DFT results

| crystal | symmetry | theory | Vzz(Bi) [×10²¹ V/m²] | EFG asymmetry parameter η at the Bi site | magnitude of e²qQ/h at the Bi site [MHz] | maximum bismuth nuclear quadrupole resonance (NQR) frequency [MHz] |
|---|---|---|---|---|---|---|
| BiPaV2O8 | I-4m2 | DFT-r2SCAN | -2.44 | 0.00 | 24.9 | 4.14 |